Calculated properties

Crystal & Symmetry & Case & Functional & Result \\
\hline
MgSb$_{2}$F$_{8}$ & C2/m & - & PET-MAD-S 1.6+D3(BJ) (machine-learned potential) & formation energy -2.85 eV/atom \\
SnPbMgS$_{3}$ & P3m1 & (11-20) surface, 7.9 Å slab & HISS & calculated smallest direct gap 2.373 eV \\
Tl$_{5}$ScS$_{4}$ & C2/m & free-standing 2D crystal, 1L nanosheet & DFT (LDA) & ionization potential 4.49 eV \\
Na2MoCl5F & Cm & - & DFT-r2SCAN & density 2.747 g/cm³; mean distance to the nearest neighbour 2.267 Å; lattice constant a 6.087 Å; lattice constant b 11.87 Å; lattice constant c 5.685 Å; β of the conventional cell 95.45 ° \\